Calculated properties

Calculations on the (010) surface of In4ScN5 (Cm) (film thickness 3.5 Å) with r2SCAN+D3(BJ)-ATM yield an ionisation energy of 4.81 eV. With r2SCAN, we obtain for a 2D form of VTe4 an a of 6.300 Å and a thickness d from the bottommost to the topmost atom of 3.317 Å.